{"compound": "gaseous Ta(SiH3)F4", "system": "name: tetrafluoro(silyl)tantalum", "method": "binary-encounter-Bethe (BEB) theory on Hartree-Fock orbitals with an ωB97M-V threshold", "remark": "not checked against measurements; Hartree-Fock's electronic state may differ from DFT's", "total electron impact ionisation cross-section at 12 eV [Å²]": 0.169, "total electron impact ionisation cross-section at 15 eV [Å²]": 0.749, "total electron impact ionisation cross-section at 20 eV [Å²]": 2.29, "total electron impact ionisation cross-section at 30 eV [Å²]": 5.91, "total electron impact ionisation cross-section at 50 eV [Å²]": 9.22, "total electron impact ionisation cross-section at 70 eV [Å²]": 10.4}
{"compound": "gaseous InCl3(AsH3)", "system": "name: (arsine)trichloroindium", "method": "binary-encounter-Bethe (BEB) theory on Hartree-Fock orbitals with an ωB97M-V threshold", "remark": "not checked against measurements", "total electron impact ionisation cross-section at 12 eV [Å²]": 0.137, "total electron impact ionisation cross-section at 15 eV [Å²]": 2.26, "total electron impact ionisation cross-section at 20 eV [Å²]": 6.58, "total electron impact ionisation cross-section at 30 eV [Å²]": 12.1, "total electron impact ionisation cross-section at 50 eV [Å²]": 16.5, "total electron impact ionisation cross-section at 70 eV [Å²]": 17.2}
{"compound": "gaseous TaO2Cl", "system": "name: chlorodioxotantalum", "method": "binary-encounter-Bethe (BEB) theory on Hartree-Fock orbitals with an ωB97M-V threshold", "remark": "not checked against measurements; Hartree-Fock's electronic state may differ from DFT's", "total electron impact ionisation cross-section at 12 eV [Å²]": 0.0855, "total electron impact ionisation cross-section at 15 eV [Å²]": 0.745, "total electron impact ionisation cross-section at 20 eV [Å²]": 2.95, "total electron impact ionisation cross-section at 30 eV [Å²]": 5.96, "total electron impact ionisation cross-section at 50 eV [Å²]": 8.63, "total electron impact ionisation cross-section at 70 eV [Å²]": 9.44}
{"compound": "gaseous TiCl3(OtBu)", "system": "name: (tert-butoxo)trichlorotitanium", "method": "binary-encounter-Bethe (BEB) theory on Hartree-Fock orbitals with an ωB97M-V threshold", "remark": "not checked against measurements; Hartree-Fock's electronic state may differ from DFT's", "total electron impact ionisation cross-section at 12 eV [Å²]": 0.356, "total electron impact ionisation cross-section at 15 eV [Å²]": 2.10, "total electron impact ionisation cross-section at 20 eV [Å²]": 7.42, "total electron impact ionisation cross-section at 30 eV [Å²]": 15.1, "total electron impact ionisation cross-section at 50 eV [Å²]": 21.7, "total electron impact ionisation cross-section at 70 eV [Å²]": 23.3}
{"compound": "gaseous HfCl(OH)3", "system": "name: chlorotrihydroxohafnium", "method": "binary-encounter-Bethe (BEB) theory on Hartree-Fock orbitals with an ωB97M-V threshold", "remark": "not checked against measurements; Hartree-Fock's electronic state may differ from DFT's", "total electron impact ionisation cross-section at 12 eV [Å²]": 0.196, "total electron impact ionisation cross-section at 15 eV [Å²]": 1.26, "total electron impact ionisation cross-section at 20 eV [Å²]": 3.84, "total electron impact ionisation cross-section at 30 eV [Å²]": 7.62, "total electron impact ionisation cross-section at 50 eV [Å²]": 10.9, "total electron impact ionisation cross-section at 70 eV [Å²]": 12.0}
{"compound": "gaseous TaCl4(OMe)", "system": "name: tetrachloro(methoxo)tantalum", "method": "binary-encounter-Bethe (BEB) theory on Hartree-Fock orbitals with an ωB97M-V threshold", "remark": "not checked against measurements; Hartree-Fock's electronic state may differ from DFT's", "total electron impact ionisation cross-section at 12 eV [Å²]": 0.148, "total electron impact ionisation cross-section at 15 eV [Å²]": 1.62, "total electron impact ionisation cross-section at 20 eV [Å²]": 6.16, "total electron impact ionisation cross-section at 30 eV [Å²]": 12.6, "total electron impact ionisation cross-section at 50 eV [Å²]": 18.0, "total electron impact ionisation cross-section at 70 eV [Å²]": 19.3}
{"compound": "gaseous GeCl3(OtBu)", "system": "name: (tert-butoxy)trichlorogermane", "method": "binary-encounter-Bethe (BEB) theory on Hartree-Fock orbitals with an ωB97M-V threshold", "remark": "not checked against measurements", "total electron impact ionisation cross-section at 12 eV [Å²]": 0.140, "total electron impact ionisation cross-section at 15 eV [Å²]": 1.59, "total electron impact ionisation cross-section at 20 eV [Å²]": 6.65, "total electron impact ionisation cross-section at 30 eV [Å²]": 14.3, "total electron impact ionisation cross-section at 50 eV [Å²]": 21.0, "total electron impact ionisation cross-section at 70 eV [Å²]": 22.5}
{"compound": "gaseous ZnMe(OAc)", "system": "name: (acetato)(methyl)zinc", "method": "binary-encounter-Bethe (BEB) theory on Hartree-Fock orbitals with an ωB97M-V threshold", "remark": "not checked against measurements", "total electron impact ionisation cross-section at 12 eV [Å²]": 0.205, "total electron impact ionisation cross-section at 15 eV [Å²]": 0.935, "total electron impact ionisation cross-section at 20 eV [Å²]": 3.20, "total electron impact ionisation cross-section at 30 eV [Å²]": 7.04, "total electron impact ionisation cross-section at 50 eV [Å²]": 10.7, "total electron impact ionisation cross-section at 70 eV [Å²]": 11.9}
{"compound": "gaseous HfF4(PH3)", "system": "name: tetrafluoro(phosphine)hafnium", "method": "binary-encounter-Bethe (BEB) theory on Hartree-Fock orbitals with an ωB97M-V threshold", "remark": "not checked against measurements; Hartree-Fock's electronic state may differ from DFT's", "total electron impact ionisation cross-section at 12 eV [Å²]": 0.0314, "total electron impact ionisation cross-section at 15 eV [Å²]": 0.355, "total electron impact ionisation cross-section at 20 eV [Å²]": 1.85, "total electron impact ionisation cross-section at 30 eV [Å²]": 5.38, "total electron impact ionisation cross-section at 50 eV [Å²]": 8.86, "total electron impact ionisation cross-section at 70 eV [Å²]": 10.2}
{"compound": "gaseous SO2I2", "system": "name: diiododioxosulfur", "method": "binary-encounter-Bethe (BEB) theory on Hartree-Fock orbitals with an ωB97M-V threshold", "remark": "not checked against measurements", "total electron impact ionisation cross-section at 12 eV [Å²]": 0.588, "total electron impact ionisation cross-section at 15 eV [Å²]": 2.59, "total electron impact ionisation cross-section at 20 eV [Å²]": 5.75, "total electron impact ionisation cross-section at 30 eV [Å²]": 10.0, "total electron impact ionisation cross-section at 50 eV [Å²]": 13.3, "total electron impact ionisation cross-section at 70 eV [Å²]": 13.9}
{"compound": "gaseous ZrH2F2", "system": "name: difluorodihydridozirconium", "method": "binary-encounter-Bethe (BEB) theory on Hartree-Fock orbitals with an ωB97M-V threshold", "remark": "not checked against measurements; Hartree-Fock's electronic state may differ from DFT's", "total electron impact ionisation cross-section at 12 eV [Å²]": 0.0733, "total electron impact ionisation cross-section at 15 eV [Å²]": 0.712, "total electron impact ionisation cross-section at 20 eV [Å²]": 1.88, "total electron impact ionisation cross-section at 30 eV [Å²]": 3.92, "total electron impact ionisation cross-section at 50 eV [Å²]": 5.66, "total electron impact ionisation cross-section at 70 eV [Å²]": 6.28}
{"compound": "gaseous As(O)H2", "system": "name: dihydridooxoarsenic", "method": "binary-encounter-Bethe (BEB) theory on Hartree-Fock orbitals with an ωB97M-V threshold", "remark": "not checked against measurements; its ionization threshold is unsure", "total electron impact ionisation cross-section at 12 eV [Å²]": 0.266, "total electron impact ionisation cross-section at 15 eV [Å²]": 0.844, "total electron impact ionisation cross-section at 20 eV [Å²]": 2.02, "total electron impact ionisation cross-section at 30 eV [Å²]": 3.76, "total electron impact ionisation cross-section at 50 eV [Å²]": 5.15, "total electron impact ionisation cross-section at 70 eV [Å²]": 5.44}
{"compound": "gaseous ReO3(OMe)", "system": "name: methoxotrioxorhenium", "method": "binary-encounter-Bethe (BEB) theory on Hartree-Fock orbitals with an ωB97M-V threshold", "remark": "not checked against measurements; Hartree-Fock's electronic state may differ from DFT's", "total electron impact ionisation cross-section at 12 eV [Å²]": 0.0150, "total electron impact ionisation cross-section at 15 eV [Å²]": 0.367, "total electron impact ionisation cross-section at 20 eV [Å²]": 2.03, "total electron impact ionisation cross-section at 30 eV [Å²]": 5.60, "total electron impact ionisation cross-section at 50 eV [Å²]": 9.22, "total electron impact ionisation cross-section at 70 eV [Å²]": 10.5}
{"compound": "gaseous Al(CF3)3", "system": "name: tris(trifluoromethyl)aluminium", "method": "binary-encounter-Bethe (BEB) theory on Hartree-Fock orbitals with an ωB97M-V threshold", "remark": "not checked against measurements", "total electron impact ionisation cross-section at 12 eV [Å²]": 0.00508, "total electron impact ionisation cross-section at 15 eV [Å²]": 0.355, "total electron impact ionisation cross-section at 20 eV [Å²]": 1.26, "total electron impact ionisation cross-section at 30 eV [Å²]": 5.27, "total electron impact ionisation cross-section at 50 eV [Å²]": 10.5, "total electron impact ionisation cross-section at 70 eV [Å²]": 12.9}
{"compound": "gaseous BClBr2", "system": "name: dibromochloroborane", "method": "binary-encounter-Bethe (BEB) theory on Hartree-Fock orbitals with an ωB97M-V threshold", "remark": "not checked against measurements", "total electron impact ionisation cross-section at 12 eV [Å²]": 0.199, "total electron impact ionisation cross-section at 15 eV [Å²]": 1.74, "total electron impact ionisation cross-section at 20 eV [Å²]": 4.81, "total electron impact ionisation cross-section at 30 eV [Å²]": 8.73, "total electron impact ionisation cross-section at 50 eV [Å²]": 11.7, "total electron impact ionisation cross-section at 70 eV [Å²]": 12.0}
{"compound": "gaseous RuO2H2", "system": "name: dihydridodioxoruthenium", "method": "binary-encounter-Bethe (BEB) theory on Hartree-Fock orbitals with an ωB97M-V threshold", "remark": "not checked against measurements; its ionization threshold is unsure; Hartree-Fock's electronic state may differ from DFT's", "total electron impact ionisation cross-section at 12 eV [Å²]": 0.0506, "total electron impact ionisation cross-section at 15 eV [Å²]": 0.405, "total electron impact ionisation cross-section at 20 eV [Å²]": 1.75, "total electron impact ionisation cross-section at 30 eV [Å²]": 4.16, "total electron impact ionisation cross-section at 50 eV [Å²]": 6.38, "total electron impact ionisation cross-section at 70 eV [Å²]": 7.11}
{"compound": "gaseous Si(CH2SiMe3)Cl3", "system": "name: trichloro(trimethylsilylmethyl)silane", "method": "binary-encounter-Bethe (BEB) theory on Hartree-Fock orbitals with an ωB97M-V threshold", "remark": "not checked against measurements", "total electron impact ionisation cross-section at 12 eV [Å²]": 0.201, "total electron impact ionisation cross-section at 15 eV [Å²]": 2.20, "total electron impact ionisation cross-section at 20 eV [Å²]": 8.31, "total electron impact ionisation cross-section at 30 eV [Å²]": 17.0, "total electron impact ionisation cross-section at 50 eV [Å²]": 24.0, "total electron impact ionisation cross-section at 70 eV [Å²]": 25.4}
{"compound": "gaseous HfF4(OMe2)", "system": "name: (dimethyl ether)tetrafluorohafnium", "method": "binary-encounter-Bethe (BEB) theory on Hartree-Fock orbitals with an ωB97M-V threshold", "remark": "not checked against measurements; Hartree-Fock's electronic state may differ from DFT's", "total electron impact ionisation cross-section at 12 eV [Å²]": 0.0156, "total electron impact ionisation cross-section at 15 eV [Å²]": 0.220, "total electron impact ionisation cross-section at 20 eV [Å²]": 1.79, "total electron impact ionisation cross-section at 30 eV [Å²]": 6.04, "total electron impact ionisation cross-section at 50 eV [Å²]": 10.6, "total electron impact ionisation cross-section at 70 eV [Å²]": 12.4}
{"compound": "gaseous GaBr3(thf)", "system": "name: tribromo(tetrahydrofuran)gallium", "method": "binary-encounter-Bethe (BEB) theory on Hartree-Fock orbitals with an ωB97M-V threshold", "remark": "not checked against measurements", "total electron impact ionisation cross-section at 12 eV [Å²]": 0.909, "total electron impact ionisation cross-section at 15 eV [Å²]": 3.99, "total electron impact ionisation cross-section at 20 eV [Å²]": 9.57, "total electron impact ionisation cross-section at 30 eV [Å²]": 17.2, "total electron impact ionisation cross-section at 50 eV [Å²]": 23.4, "total electron impact ionisation cross-section at 70 eV [Å²]": 24.6}
{"compound": "gaseous TaCl3Br2", "system": "name: dibromotrichlorotantalum", "method": "binary-encounter-Bethe (BEB) theory on Hartree-Fock orbitals with an ωB97M-V threshold", "remark": "not checked against measurements; Hartree-Fock's electronic state may differ from DFT's", "total electron impact ionisation cross-section at 12 eV [Å²]": 0.201, "total electron impact ionisation cross-section at 15 eV [Å²]": 2.20, "total electron impact ionisation cross-section at 20 eV [Å²]": 7.38, "total electron impact ionisation cross-section at 30 eV [Å²]": 13.9, "total electron impact ionisation cross-section at 50 eV [Å²]": 18.9, "total electron impact ionisation cross-section at 70 eV [Å²]": 19.7}
{"compound": "gaseous ReO2Cl3", "system": "name: trichlorodioxorhenium", "method": "binary-encounter-Bethe (BEB) theory on Hartree-Fock orbitals with an ωB97M-V threshold", "remark": "not checked against measurements; Hartree-Fock's electronic state may differ from DFT's", "total electron impact ionisation cross-section at 12 eV [Å²]": 0.101, "total electron impact ionisation cross-section at 15 eV [Å²]": 1.03, "total electron impact ionisation cross-section at 20 eV [Å²]": 3.99, "total electron impact ionisation cross-section at 30 eV [Å²]": 8.80, "total electron impact ionisation cross-section at 50 eV [Å²]": 13.1, "total electron impact ionisation cross-section at 70 eV [Å²]": 14.3}
{"compound": "gaseous SnCl3(OCH2CF3)", "system": "name: trichloro(2,2,2-trifluoroethoxo)tin", "method": "binary-encounter-Bethe (BEB) theory on Hartree-Fock orbitals with an ωB97M-V threshold", "remark": "not checked against measurements", "total electron impact ionisation cross-section at 12 eV [Å²]": 0.136, "total electron impact ionisation cross-section at 15 eV [Å²]": 1.34, "total electron impact ionisation cross-section at 20 eV [Å²]": 4.90, "total electron impact ionisation cross-section at 30 eV [Å²]": 10.9, "total electron impact ionisation cross-section at 50 eV [Å²]": 16.8, "total electron impact ionisation cross-section at 70 eV [Å²]": 18.6}
{"compound": "gaseous NiOF", "system": "name: fluorooxonickel", "method": "binary-encounter-Bethe (BEB) theory on Hartree-Fock orbitals with an ωB97M-V threshold", "remark": "not checked against measurements; its ionization threshold is unsure; Hartree-Fock's electronic state may differ from DFT's", "total electron impact ionisation cross-section at 12 eV [Å²]": 0.00127, "total electron impact ionisation cross-section at 15 eV [Å²]": 0.112, "total electron impact ionisation cross-section at 20 eV [Å²]": 0.798, "total electron impact ionisation cross-section at 30 eV [Å²]": 2.20, "total electron impact ionisation cross-section at 50 eV [Å²]": 3.76, "total electron impact ionisation cross-section at 70 eV [Å²]": 4.46}
{"compound": "gaseous BBr3", "system": "name: boron tribromide", "method": "binary-encounter-Bethe (BEB) theory on Hartree-Fock orbitals with an ωB97M-V threshold", "remark": "not checked against measurements", "total electron impact ionisation cross-section at 12 eV [Å²]": 0.254, "total electron impact ionisation cross-section at 15 eV [Å²]": 2.15, "total electron impact ionisation cross-section at 20 eV [Å²]": 5.56, "total electron impact ionisation cross-section at 30 eV [Å²]": 9.68, "total electron impact ionisation cross-section at 50 eV [Å²]": 12.6, "total electron impact ionisation cross-section at 70 eV [Å²]": 12.9}
{"compound": "gaseous n-C5H12", "system": "name: pentane", "method": "binary-encounter-Bethe (BEB) theory on Hartree-Fock orbitals with an ωB97M-V threshold", "remark": "not checked against measurements", "total electron impact ionisation cross-section at 12 eV [Å²]": 0.0846, "total electron impact ionisation cross-section at 15 eV [Å²]": 1.11, "total electron impact ionisation cross-section at 20 eV [Å²]": 4.15, "total electron impact ionisation cross-section at 30 eV [Å²]": 8.80, "total electron impact ionisation cross-section at 50 eV [Å²]": 12.8, "total electron impact ionisation cross-section at 70 eV [Å²]": 13.6}
{"compound": "gaseous RhF(OH)", "system": "name: fluoro(hydroxo)rhodium", "method": "binary-encounter-Bethe (BEB) theory on Hartree-Fock orbitals with an ωB97M-V threshold", "remark": "not checked against measurements; Hartree-Fock's electronic state may differ from DFT's", "total electron impact ionisation cross-section at 12 eV [Å²]": 0.0774, "total electron impact ionisation cross-section at 15 eV [Å²]": 0.467, "total electron impact ionisation cross-section at 20 eV [Å²]": 1.74, "total electron impact ionisation cross-section at 30 eV [Å²]": 3.99, "total electron impact ionisation cross-section at 50 eV [Å²]": 6.15, "total electron impact ionisation cross-section at 70 eV [Å²]": 6.95}
{"compound": "gaseous GaCl(OH)2", "system": "name: chlorodihydroxogallium", "method": "binary-encounter-Bethe (BEB) theory on Hartree-Fock orbitals with an ωB97M-V threshold", "remark": "not checked against measurements", "total electron impact ionisation cross-section at 12 eV [Å²]": 0.00726, "total electron impact ionisation cross-section at 15 eV [Å²]": 0.600, "total electron impact ionisation cross-section at 20 eV [Å²]": 2.40, "total electron impact ionisation cross-section at 30 eV [Å²]": 5.16, "total electron impact ionisation cross-section at 50 eV [Å²]": 7.75, "total electron impact ionisation cross-section at 70 eV [Å²]": 8.59}
{"compound": "gaseous CuCl(PF3)", "system": "name: chloro(trifluorophosphine)copper", "method": "binary-encounter-Bethe (BEB) theory on Hartree-Fock orbitals with an ωB97M-V threshold", "remark": "not checked against measurements; Hartree-Fock's electronic state may differ from DFT's", "total electron impact ionisation cross-section at 12 eV [Å²]": 0.533, "total electron impact ionisation cross-section at 15 eV [Å²]": 1.50, "total electron impact ionisation cross-section at 20 eV [Å²]": 3.08, "total electron impact ionisation cross-section at 30 eV [Å²]": 5.98, "total electron impact ionisation cross-section at 50 eV [Å²]": 9.16, "total electron impact ionisation cross-section at 70 eV [Å²]": 10.4}
{"compound": "gaseous CoOF", "system": "name: fluorooxocobalt", "method": "binary-encounter-Bethe (BEB) theory on Hartree-Fock orbitals with an ωB97M-V threshold", "remark": "not checked against measurements; its ionization threshold is unsure; Hartree-Fock's electronic state may differ from DFT's", "total electron impact ionisation cross-section at 12 eV [Å²]": 0.00885, "total electron impact ionisation cross-section at 15 eV [Å²]": 0.147, "total electron impact ionisation cross-section at 20 eV [Å²]": 0.903, "total electron impact ionisation cross-section at 30 eV [Å²]": 2.36, "total electron impact ionisation cross-section at 50 eV [Å²]": 3.94, "total electron impact ionisation cross-section at 70 eV [Å²]": 4.63}
{"compound": "gaseous SiFClBr2", "system": "name: dibromochlorofluorosilane", "method": "binary-encounter-Bethe (BEB) theory on Hartree-Fock orbitals with an ωB97M-V threshold", "remark": "not checked against measurements", "total electron impact ionisation cross-section at 12 eV [Å²]": 0.112, "total electron impact ionisation cross-section at 15 eV [Å²]": 1.50, "total electron impact ionisation cross-section at 20 eV [Å²]": 4.65, "total electron impact ionisation cross-section at 30 eV [Å²]": 8.98, "total electron impact ionisation cross-section at 50 eV [Å²]": 12.5, "total electron impact ionisation cross-section at 70 eV [Å²]": 13.2}
{"compound": "gaseous WOCl4(OH2)", "system": "name: aquatetrachlorooxotungsten", "method": "binary-encounter-Bethe (BEB) theory on Hartree-Fock orbitals with an ωB97M-V threshold", "remark": "not checked against measurements; Hartree-Fock's electronic state may differ from DFT's", "total electron impact ionisation cross-section at 12 eV [Å²]": 0.126, "total electron impact ionisation cross-section at 15 eV [Å²]": 1.57, "total electron impact ionisation cross-section at 20 eV [Å²]": 5.69, "total electron impact ionisation cross-section at 30 eV [Å²]": 11.8, "total electron impact ionisation cross-section at 50 eV [Å²]": 17.2, "total electron impact ionisation cross-section at 70 eV [Å²]": 18.5}
{"compound": "gaseous WOF4(AsH3)", "system": "name: (arsine)tetrafluorooxotungsten", "method": "binary-encounter-Bethe (BEB) theory on Hartree-Fock orbitals with an ωB97M-V threshold", "remark": "not checked against measurements; Hartree-Fock's electronic state may differ from DFT's", "total electron impact ionisation cross-section at 12 eV [Å²]": 0.0822, "total electron impact ionisation cross-section at 15 eV [Å²]": 0.436, "total electron impact ionisation cross-section at 20 eV [Å²]": 2.11, "total electron impact ionisation cross-section at 30 eV [Å²]": 6.11, "total electron impact ionisation cross-section at 50 eV [Å²]": 10.1, "total electron impact ionisation cross-section at 70 eV [Å²]": 11.6}